compound; theory; remark; reaction energy E_rxn, non-interacting separate adsorbates [eV]
Al(C2H5)I* → AlI* + C2H5* on Al-terminated Al3Ti(110); r²SCAN+rVV10//rev-vdW-DF2; this method puts whole depositions too far uphill; 0.52